Formula; Symmetry; System; Theory; Remark; Result
Ba2AgAuAs2; P-6m2; neutral Au vacancy, 24-atom cell, from the pure elements; PET-OMat-S (machine-learned potential); -; formation energy 0.8 eV
(101) tetragonal MgMo₄Ir₅ surface; P4/mmm; 11.0 Å film; HISS; doubtful: it includes the strain energy of another functional's geometry; surface energy 3.2 J/m²
tetragonal MgLaIrGe₂; I-4m2; -; SevenNet-0 (machine-learned potential); -; "shear modulus (Hill average) 29.08 GPa; Young's modulus (Hill average) 79.68 GPa; elastic constant C11 141.5 GPa; elastic constant C12 67.71 GPa; elastic constant C13 88.53 GPa; elastic constant C33 155.7 GPa"
Pt7Ni; Fm-3m; neutral O interstitial, 32-atom cell; GGA-PBEsol; doubtful; net spin moment of the cell 5.769 μB